Simulation summary

Within r²SCAN+rVV10, the reaction Si-C + NH3 → Si-NH2 + H-C of one molecule with one Si-C bond in a-SiC:H with 42 at.% H (modeled as Si40C44H60) (at one 1.88 Å bond picked as typical, with the attacked Si bonded to 4 C, and the leaving C to 2 H and 2 Si at angles of 107°, 108° and 111° to the bond, at the transition state) (remark: the glass is a bond-switching model) is found to have a wavenumber of the imaginary mode with the remaining glass immobilised of 190 1/cm, a Si(attacked)–C(leaving) distance of 3.02 Å, a r(Si_attacked–N_molecule) of 1.90 Å, an internuclear distance r from the transferred H to the N of the attacking molecule of 1.02 Å and a distance between the leaving-group carbon and the transferring hydrogen of 2.06 Å.
The reaction Si-C + NH3 → Si-NH2 + H-C of one molecule with one Si-C bond in SiOCN (amorphous, 11 at% H, model formula Si40O40N18C10H14) (at one 1.88 Å bond picked as typical, with the attacked Si bonded to 2 O, 1 N and 1 C, and the leaving C to 2 H and 2 Si at angles of 106°, 106° and 129° to the bond, at the transition state) was studied in r²SCAN+rVV10 (remark: the glass is a bond-switching model), where its wavenumber of the imaginary mode with the remaining glass immobilised equals 1265 1/cm, its Si(attacked)–C(leaving) distance equals 2.23 Å, its r(Si_attacked–N_molecule) equals 1.87 Å, its internuclear distance r from the transferred H to the N of the attacking molecule equals 1.25 Å and its distance between the leaving-group carbon and the transferring hydrogen equals 1.38 Å.
The reaction Si-N + HF → Si-F + H-N of one molecule with one Si-N bond in amorphous SiN:H containing 20 at.% hydrogen (modeled as Si44N62H26) (at one 1.76 Å bond picked as typical, with the attacked Si bonded to 4 N, and the leaving N to 1 H and 2 Si at angles of 103° and 121° to the bond, at the transition state) was studied in r²SCAN+rVV10 (remark: the glass is a bond-switching model; the attacked bond doesn't fully break), where its wavenumber of the imaginary mode with the remaining glass immobilised equals 120 1/cm, its Si(attacked)–N(leaving) distance equals 1.85 Å, its r(Si_attacked–F_molecule) equals 2.41 Å, its internuclear distance r from the transferred H to the F of the attacking molecule equals 1.26 Å and its distance between the leaving-group nitrogen and the transferring hydrogen equals 1.13 Å.
The reaction Si-CH3 + HF → Si-F + CH4 of one molecule with one Si-CH3 bond in porous carbon-doped oxide (SiCOH) with a methyl-to-silicon ratio of 2:3 (Si27C18O45H54 supercell) (at one 1.84 Å bond picked for a low product, with the attacked Si bonded to 3 O and 1 C, and the leaving C to 3 H and 1 Si at angles of 109°, 111° and 113° to the bond, at the transition state) was studied in r²SCAN+rVV10 (remark: the glass is a bond-switching model), where its wavenumber of the imaginary mode with the remaining glass immobilised equals 591 1/cm, its Si(attacked)–C(leaving) distance equals 2.11 Å, its r(Si_attacked–F_molecule) equals 2.03 Å, its internuclear distance r from the transferred H to the F of the attacking molecule equals 1.25 Å and its distance between the leaving-group carbon and the transferring hydrogen equals 1.27 Å.
The reaction Si-O + NH3 → Si-NH2 + H-O of one molecule with one Si-O bond in normal-density amorphous SiO2 generated by bond switching (TS structure for a 1.61 Å scissile bond chosen as representative, where the attacked silicon has 4 O ligands and the leaving oxygen binds 2 Si at 146° to the bond) was studied in r²SCAN+rVV10 (remark: the glass is a bond-switching model), where its wavenumber of the imaginary mode with the remaining glass immobilised equals 481 1/cm, its Si(attacked)–O(leaving) distance equals 2.19 Å, its r(Si_attacked–N_molecule) equals 1.80 Å, its internuclear distance r from the transferred H to the N of the attacking molecule equals 1.36 Å and its distance between the leaving-group oxygen and the transferring hydrogen equals 1.12 Å.
The reaction Si-H + H2S → Si-SH + H2 of one molecule with one Si-H bond in hydrogenated amorphous silicon carbonitride (SiCN:H) with 39% H (modelled as Si36N22C28H54) (at one 1.5 Å bond picked for a low product, with the attacked Si bonded to 1 H, 1 N and 2 C, and the leaving H to 1 Si, at the transition state) was studied in r²SCAN+rVV10 (remark: the glass is a bond-switching model), where its wavenumber of the imaginary mode with the remaining glass immobilised equals 897 1/cm, its Si(attacked)–H(leaving) distance equals 1.73 Å, its r(Si_attacked–S_molecule) equals 2.93 Å, its internuclear distance r from the transferred H to the S of the attacking molecule equals 1.71 Å and its leaving-H to transferred-H distance equals 0.94 Å.